Simulation summary

one silver atom incorporated on the aluminum sublattice in the outermost plane of the aluminum-terminated (110) face of Al3Ta
functional: r2SCAN+rVV10 on rescaled rev-vdW-DF2 geometries
remark: the same calculation in rev-vdW-DF2 missed its lab check on pure metals
substitution energy (Ag taken from solid Ag, Al returned to solid Al): 0.70 eV
segregation energy (from the like site 5.3 Å deep, negative if this site is favored): -0.45 eV

cuprite (cuprous oxide), point defect Y(Cu)
functional: r2SCAN with HSE06 band edges
remark: a further charge may be stable
highest stable charge: 2 e
lowest stable charge: 1 e

gas-phase dissociative electron attachment e⁻ + HfCp2(OMe) → HfCp2 + OCH3⁻
functional: r2SCAN-D4//ωB97X-D3(BJ)
remark: not checked against measurements; a ground state's spin is unsure
thermochemical threshold energy at 0 K: 3.48 eV

organosilicate glass (SiCOH) with two methyl groups to three Si (modelled as Si27C18O45H54), one H2O molecule, at one cell's lowest site, centred 1.96 Å from the nearest atom of the undisturbed glass, closest contact H to O 2.15 Å, at rest
functional: r2SCAN+rVV10
remark: the glass is a bond-switching model
harmonic wavenumber of the guest with the glass held still (highest mode): 3780 cm-1
harmonic wavenumber of the guest with the glass held still (2nd highest mode): 3700 cm-1
harmonic wavenumber of the guest with the glass held still (3rd highest mode): 1630 cm-1
harmonic wavenumber of the guest with the glass held still (4th highest mode): 510 cm-1
harmonic wavenumber of the guest with the glass held still (5th highest mode): 410 cm-1
harmonic wavenumber of the guest with the glass held still (6th highest mode): 270 cm-1

an extra Mg atom in amorphous Cu50Ta50, relaxed from the largest voids, mean over sites
functional: PBEsol on r2SCAN geometries
remark: not checked against measurements; a learned potential made the glass
solution energy (against bulk Mg): 0.85 eV
solution energy at the easiest hop's saddle (against bulk Mg): 2.24 eV

CH3C(CH3)N adsorbed on Al-terminated theta-CuAl2(001)
functional: rev-vdW-DF2
shortest bond from adsorbate C to surface Al: 2.09 Å
shortest bond from adsorbate N to surface Al: 1.86 Å
C-C bond length within the adsorbate: 1.53 Å
C-N bond length within the adsorbate: 1.47 Å

reaction 3 Ni(CH2CHCH2)2(g) + H2(g) + SiH4(g) → Ni3Si(s) + 6 CH3CHCH2(g)
functional: r2SCAN+rVV10//rev-vdW-DF2
remark: this method missed its lab check, putting depositions too far uphill
electronic reaction energy: -7.16 eV
reaction free energy with each gas at 1 bar (200 °C): -7.90 eV
reaction free energy with each gas at 1 bar (300 °C): -8.16 eV
reaction free energy with each gas at 1 bar (400 °C): -8.41 eV

α-alumina, point defect Ru(i), net spin 1 μB at charge -1 and 0 μB at charge -2
functional: HSE
remark: one charge is never the lowest (negative U)
transition level above valence band (-1/-2): 6.44 eV
transition level below conduction band (-1/-2): 1.67 eV